Calculated properties

At the MACE-MPA-0 (machine-learned potential) level, a neutral V<sub>Ru</sub> center in RuAgO<sub>3</sub> in Pmmm (relative to the pure elements, supercell of 30 atoms) shows a defect formation energy of 3.59 eV. According to DFT-HSE06, ZrPd<sub>2</sub>In in P4/mmm has a calculated E<sub>gap</sub> of 0.00 eV. Measurements on ZrPd2In (Heusler, Fm-3m) find a band gap of 0 eV (a metal, no gap). At the DFT-HSE06 level, the (0001) surface plane of Sr<sub>3</sub>RhN<sub>3</sub> in P6<sub>3</sub>/m (film thickness 10.5 Å) (remark: doubtful) shows a calculated E<sub>gap</sub> of 0.21 eV. According to r2SCAN+SOC, a neutral V<sub>N</sub> center in CaRhN in P4<sub>2</sub>/mmc (24-atom supercell) has a D(E) averaged from about 0.4 eV below to about 0.4 eV above E<sub>F</sub> of 0.598 states/eV per atom. At the DFT-r2SCAN level, NbAu<sub>4</sub> in I4/mmm shows an E<sub>f</sub> of -0.10 eV atom⁻¹. At the DFT-HSE06 level, PdNi2InSb in P3m1 shows a calculated E<sub>gap</sub> of 0.00 eV. At the DFT-HSE06 level, the (0001) surface plane of Au<sub>2</sub>Bi<sub>3</sub> in P6<sub>3</sub>/mmc (film thickness 20.0 Å) shows a work function Φ of 4.22 eV. At the DFT-HSE06 level, a neutral Pd interstitial in Ba6PdAu2Ag in R3 (30-atom cell) shows a D(E) averaged from about 0.4 eV below to about 0.4 eV above E<sub>F</sub> of 0.544 states/eV per atom. At the DFT-PBEsol level, a Mn<sub>W</sub> center in D019 WCo<sub>3</sub> in P6<sub>3</sub>/mmc (1 out of 6) shows an a of 5.024 Å, a lattice parameter c of 4.026 Å, a doped-site bond distance d<sub>avg</sub>, averaged over the 12 nearest neighbours of 2.483 Å and a ΔV<sub>atom</sub>/V<sub>atom</sub> of -1.333 %. According to DFT (LDA), the (100) surface of CaAlSi in I41md (12.6 Å film) has a work function Φ of 3.79 eV. At the PET-OMat-S (machine-learned potential) level, a neutral Ni<sub>i</sub> center in CaNiCu<sub>4</sub> in P-6m2 (relative to the pure elements, supercell of 36 atoms) shows a defect formation energy of 1.51 eV. According to DFT-HSE06, Ca<sub>2</sub>ZnCdAsP in Pm has a calculated E<sub>gap</sub> of 1.23 eV. According to PBEsol+DMFT, NiAg2Cu5 in R3m has a largest persistent d-electron local moment in the paramagnet of 0.317 μ_B and a max. d-shell μ<sub>inst</sub> of 1.012 μ_B. At the HISS level, a Hg<sub>Al</sub> center (8-fold site) in NbRh<sub>2</sub>Al<sub>3</sub> in P4/mmm (1 out of 12) shows a D(E) averaged from about 0.4 eV below to about 0.4 eV above E<sub>F</sub> of 0.254 states/eV per atom. According to HISS, a film, in (11-20) orientation, of BaMoF<sub>6</sub> (thickness ≈ 11 Å, indices referred to the ordered cell) has a calculated E<sub>gap</sub> of 2.02 eV. At the DFT-r2SCAN level, a neutral N<sub>C</sub> center in Zr<sub>2</sub>NbCN<sub>2</sub> in I4/mmm (30-atom supercell) shows an average displacement of first-nearest-neighbor atoms away from the defect site of 0.040 Å and a maximum displacement of a host atom from its unrelaxed position of 0.089 Å. At the r2SCAN+rVV10 level, a Se<sub>S</sub> center (site 1 of 3) in a sheet of FeNb<sub>2</sub>S<sub>6</sub> (1 out of 18) (remark: doubtful) shows a work function Φ of 5.62 eV. According to DFT-HSE06, the (100) surface plane of MgLaPdSi<sub>2</sub> in I-4m2 (film thickness 12.5 Å) has a calculated E<sub>gap</sub> of 0.00 eV. At the PBEsol+SOC level, Mg<sub>4</sub>LaCePtCu in Amm2 shows a net spin moment of 0.09 μ_B/atom. At the HISS level, Cs<sub>2</sub>PdSe<sub>2</sub> in Pbam shows an electron band mass of 0.66 m₀. According to rVV10, TaSe<sub>2</sub> in Cm has a D(E) averaged from about 0.4 eV below to about 0.4 eV above E<sub>F</sub> of 0.679 states/eV per atom. At the DFT-PBEsol level, a Se<sub>Sb</sub> center in Sr<sub>3</sub>BSbO<sub>3</sub> in P6<sub>3</sub>/mmc (1 out of 6) shows an energy of substitution of -0.17 eV. At the DFT-HSE06 level, a Zn<sub>In</sub> center in Sc<sub>2</sub>InN<sub>3</sub> in Pmmm (1 out of 4) shows a calculated maximum bandgap in the neighbourhood of the Fermi energy of 1.555 eV and a calculated energy gap between occupied and unoccupied states of 0.000 eV. According to DFT-HSE06, the (10-10) surface plane of Ba<sub>6</sub>Pt<sub>2</sub>Au in P-31m (film thickness 13.7 Å) (remark: doubtful: it includes the strain energy of another functional's geometry) has a surface formation energy of 0.49 J m-2. At the PET-MAD-S 1.6 (machine-learned potential) level, V4WSn in Cmmm shows an E<sub>f</sub> of 0.06 eV atom⁻¹. At the DFT-HSE06 level, a Na<sub>Sr</sub> center in SrHg<sub>3</sub> in P6<sub>3</sub>/mmc (1 out of 6) shows a D(E) averaged from about 0.4 eV below to about 0.4 eV above E<sub>F</sub> of 0.401 states/eV per atom. At the rMS-RPBEl level, a N<sub>O</sub> center (site 2 of 3) in BaSn<sub>2</sub>O<sub>3</sub> in Pca2<sub>1</sub> (1 out of 12) shows a net spin magnetic moment per cell of 0.946 μ_B and a largest on-site spin moment of 0.167 μ_B. At the DFT-r2SCAN level, MgLa<sub>3</sub>Al<sub>2</sub> in P-3m1 shows a D(E) averaged from about 0.4 eV below to about 0.4 eV above E<sub>F</sub> of 0.692 states/eV per atom. According to DFT-r2SCAN, a Cu<sub>Pd</sub> center in half-Heusler DyPdBi (1 out of 8) has a degree of spin polarisation around E<sub>F</sub> of -89.60 %. At the DFT-r2SCAN level, the (010) surface plane of KLiBr<sub>2</sub> in Cmcm (film thickness 7.2 Å) shows an ionisation energy of 6.86 eV. According to r2SCAN+SOC, the (100) surface of Zr2AuAg in I4/mmm (8.5 Å film) (remark: doubtful: it includes the strain energy of another functional's geometry) has a surface formation energy of 1.51 J m-2. According to DFT-PBEsol, InGa2Sb3 in C2221 has a lowest Γ-point phonon frequency excluding acoustic modes (imaginary reported as negative) of 26.30 cm⁻¹.